DFT results

With TPSS, we obtain for BaNi₂PAs (space group P4mm, No. 99) (FM spin arrangement) (remark: doubtful) a DOS within ~0.4 eV of EF of 0.644 states/eV per atom and a spin polarization near the Fermi level of -26.98 %. Calculations on AuAg₂Cu₂In₇ (space group P2, No. 3) (-1% (001) biaxial strain) with DFT (PBEsol) yield a DOS within ~0.4 eV of EF of 0.355 states/eV per atom and a direction-averaged in-plane stress σip (positive for tension) of -1.237 GPa.